Calculated properties

According to HISS, AgCuAl2Te4 (I-42m) has a θ_D from the mean sound velocity of 224.6 K.
At the PBEsol level, ScInPbI6 (P312) shows a stiffness matrix element C13 of 10.67 GPa, a stiffness matrix element C33 of 15.81 GPa, a stiffness matrix element C44 of 6.78 GPa, a Poisson's ratio (Hill) of 0.357, a speed of sound (longitudinal, polycrystalline) of 2.076 km s⁻¹ and a speed of sound (shear waves, polycrystal) of 0.980 km s⁻¹.